Simulation summary

- trigonal In₃AgRh₂La₃ (P31m, trigonal), neutral Rh(La) center, 27 atoms/cell: DFT (PBEsol) average outward displacement of the defect's nearest neighbors -0.152 angstrom, maximum atomic displacement in the host lattice 0.924 angstrom
- orthorhombic RuMn₅Nb₆ (Immm, orthorhombic), neutral Vac(Mn) center (site 1 of 3), 24 atoms/cell: DFT (r2SCAN) average outward displacement of the defect's nearest neighbors -0.044 angstrom, maximum atomic displacement in the host lattice 0.046 angstrom
- half-Heusler FeTiTe, neutral Te(Ti) center, 48 atoms/cell: hybrid DFT (HSE06) average outward displacement of the defect's nearest neighbors 0.043 angstrom, maximum atomic displacement in the host lattice 0.111 angstrom
- hexagonal Laves phase V₂Ta, neutral Va(Ta) center, 36 atoms/cell: DFT (r2SCAN) average outward displacement of the defect's nearest neighbors 0.028 angstrom, maximum atomic displacement in the host lattice 0.087 angstrom
- monoclinic AlSCl (P2₁/m, monoclinic), neutral S(Cl) center, 48 atoms/cell: r2SCAN+D3(BJ) average outward displacement of the defect's nearest neighbors 0.013 angstrom, maximum atomic displacement in the host lattice 0.165 angstrom
- Cd3ZnSn2O8 (Imm2), neutral Cd-on-Sn antisite, 28-atom cell: DFT (r2SCAN) average outward displacement of the defect's nearest neighbors 0.155 angstrom, maximum atomic displacement in the host lattice 0.205 angstrom
- orthorhombic AlGaZnSc (Pmmm, orthorhombic), neutral Al(Sc) center, 32 atoms/cell: DFT (r2SCAN) average outward displacement of the defect's nearest neighbors -0.039 angstrom, maximum atomic displacement in the host lattice 0.056 angstrom
- cubic BiSnCu (F-43m, cubic), neutral Vac(Cu) center, 24 atoms/cell: DFT (r2SCAN) average outward displacement of the defect's nearest neighbors -0.040 angstrom, maximum atomic displacement in the host lattice 0.127 angstrom
- monoclinic Mo₃WS₂Te₆ (Cm, monoclinic), neutral Mo(Te) center (site 2 of 6), 24 atoms/cell: r2SCAN+rVV10 average outward displacement of the defect's nearest neighbors -0.206 angstrom, maximum atomic displacement in the host lattice 0.290 angstrom
- SrMg6Zn4 (P-6m2), neutral Zn vacancy (8-fold site), 33-atom cell: DFT (r2SCAN) average outward displacement of the defect's nearest neighbors -0.010 angstrom, maximum atomic displacement in the host lattice 0.107 angstrom
- rhombohedral AuCaBa₂ (R3m, rhombohedral), neutral Vac(Ba) center (12-fold site), 28 atoms/cell: DFT (r2SCAN) average outward displacement of the defect's nearest neighbors 0.004 angstrom, maximum atomic displacement in the host lattice 0.054 angstrom
- trigonal MoZr₃Hf₂N₆ (P31m, trigonal), neutral Vac(Hf) center, 36 atoms/cell: DFT (r2SCAN) average outward displacement of the defect's nearest neighbors 0.126 angstrom, maximum atomic displacement in the host lattice 0.145 angstrom
- rhombohedral CrV₄ (R-3m, rhombohedral), neutral Va(Cr) center, 35 atoms/cell: DFT (r2SCAN) average outward displacement of the defect's nearest neighbors -0.097 angstrom, maximum atomic displacement in the host lattice 0.118 angstrom
- tetragonal NiCoSrP₂ (I-4m2, tetragonal), neutral Vac(Ni) center, 25 atoms/cell: DFT (PBEsol) average outward displacement of the defect's nearest neighbors -0.231 angstrom, maximum atomic displacement in the host lattice 0.236 angstrom
- Ba2SrB2O6 (C2/m), neutral Sr-on-Ba antisite, 33-atom cell: DFT (r2SCAN) average outward displacement of the defect's nearest neighbors -0.070 angstrom, maximum atomic displacement in the host lattice 0.161 angstrom
- tetragonal SnPd₇Sb₂ (I4/mmm, tetragonal), neutral Vac(Pd) center (8-fold site), 30 atoms/cell: DFT (r2SCAN) average outward displacement of the defect's nearest neighbors -0.030 angstrom, maximum atomic displacement in the host lattice 0.060 angstrom
- monoclinic MoSrGeO₅ (C2/c, monoclinic), neutral Vac(O) center (site 1 of 3), 32 atoms/cell: DFT (r2SCAN) average outward displacement of the defect's nearest neighbors -0.038 angstrom, maximum atomic displacement in the host lattice 0.117 angstrom
- rhombohedral GaHf₂N (R3m, rhombohedral), neutral Ga(Hf) center (site 1 of 2), 28 atoms/cell: DFT (r2SCAN) average outward displacement of the defect's nearest neighbors 0.071 angstrom, maximum atomic displacement in the host lattice 0.428 angstrom
- trigonal VHf₂Ba₃O₉ (P-3m1, trigonal), neutral Va(Hf) center, 30 atoms/cell: DFT (r2SCAN) average outward displacement of the defect's nearest neighbors 0.173 angstrom, maximum atomic displacement in the host lattice 0.216 angstrom
- monoclinic InZn₆Cu₆ (C2/m, monoclinic), neutral Vac(Zn) center (site 3 of 3), 26 atoms/cell: DFT (r2SCAN) average outward displacement of the defect's nearest neighbors -0.039 angstrom, maximum atomic displacement in the host lattice 0.353 angstrom
- monoclinic ZnCd₅S₅Te (Cm, monoclinic), neutral Vac(S) center (site 3 of 5), 36 atoms/cell: DFT (r2SCAN) average outward displacement of the defect's nearest neighbors -0.321 angstrom, maximum atomic displacement in the host lattice 0.611 angstrom
- ZrTiSe3Te (Pm), neutral Te-on-Se antisite (site 4 of 6), 24-atom cell: r2SCAN+D3(BJ) average outward displacement of the defect's nearest neighbors 0.063 angstrom, maximum atomic displacement in the host lattice 0.084 angstrom
- cubic SnPtMg (F-43m, cubic), neutral Vac(Pt) center, 24 atoms/cell: DFT (r2SCAN) average outward displacement of the defect's nearest neighbors 0.007 angstrom, maximum atomic displacement in the host lattice 0.054 angstrom
- cubic AlFeMnNb (F-43m, cubic), neutral Al(Nb) center, 32 atoms/cell: DFT (PBEsol) average outward displacement of the defect's nearest neighbors -0.036 angstrom, maximum atomic displacement in the host lattice 0.041 angstrom